DFT results

Task: estimate the DFT-PBE result for Li7Si2B (space group R-3m).
Answer: formation energy -0.1 eV per atom

Task: estimate the DFT-r2SCAN result for CuBe₄Al (space group #216).
Answer: formation energy -0.1 eV per atom